Calculated properties

Task: estimate the PBEsol on HSE06 geometries result for the Va_O defect in rutile titania (space group P4₂/mnm) (charge 0, spin 1, about C1 symmetry, nucleus: O with 3 Ti at 1.87 to 2.03 Å, 2.03 Å from the atom with the most spin, the higher in isotropic coupling's size of 2 such).
Answer: isotropic ¹⁷O HFCC 1.86 MHz, ¹⁷O anisotropic HFCC A_aniso (A∥ = A_iso + 2A_aniso) -0.82 MHz, nuclear quadrupole coupling constant of ¹⁷O 1.00 MHz and net spin within the atom's Voronoi cell 0.009 electrons

Q: What does PBEsol (partly with r2SCAN force constants) + T-matrix and Boltzmann transport give for Er substituting for In in ZnInGaO4 (space group R3m) (ordered model, q = 0, defect density 1e20 cm⁻³, orientational average) (remark: the same calculation in r2SCAN missed its lab check; the real, disordered material conducts heat much less well)?
A: The lattice thermal conductivity at 300 K with defect scattering from the mass difference only is 22.1 W/(m K) and the κ_L (300 K, defect IFC perturbation only) is 22.6 W/(m K).